crystal; space group; theory; result
SrPa2O6; C2/c; r²SCAN; "calculated density 8.74 g/cm3; energy relative to competing phases -99 meV per atom; crystal binding energy relative to isolated atoms 7.35 eV atom⁻¹"
tin antimonide (SnSb2); P-3m1; r²SCAN; "calculated density 6.91 g/cm3; crystal binding energy relative to isolated atoms 2.72 eV atom⁻¹; DOS at EF 0.51 per eV per atom"